First-principles data

| Crystal | System | Theory | Remark | Isotropic ²⁷Al hyperfine coupling a [MHz] | Axial ²⁷Al hyperfine coupling b (A∥ = a + 2b) [MHz] |
|---|---|---|---|---|---|
| wurtzite AlN | calcium incorporated on the aluminum sublattice complexed with sulfur incorporated on the nitrogen sublattice, charge +1, spin 1/2, about Cs symmetry, nucleus: Al with 4 N at 1.87 to 1.90 Å, 4.51 Å from the atom with the most spin, mean of 2 alike | hybrid DFT (HSE06) | the isotropic part lacks core polarization | 1.85 | 1.71 |
| α-Al2O3 | platinum interstitial defect, charge -1, spin 1/2, about C1 symmetry, nucleus: Al with 5 O at 1.84 to 1.94 Å, 2.29 Å from the atom with the most spin | hybrid DFT (HSE06) | this charge is never the stable one; the isotropic part lacks core polarization | 178 | 9.72 |